Computed values

At the TM level, CoNi2Se4 (C2/m, #12) (biaxially strained by +1% in the (010) plane, cell otherwise fixed) shows a density of states within about 0.2 eV of the Fermi level of 0.621 states/eV per atom.